DFT results

Within r2SCAN meta-GGA, the complex formed by silicon incorporated on the hafnium sublattice and nitrogen incorporated on the oxygen sublattice in HfO2 [No. 29] (defect charge +3, O site with CN = 3, C1 point symmetry) is found to have a mean distance from N to 2 O neighbours (for the defect's N) of 1.467 Å, a mean distance from Si to 2 O neighbours (for the defect's Si) of 1.707 Å and a net spin moment of 0 μB.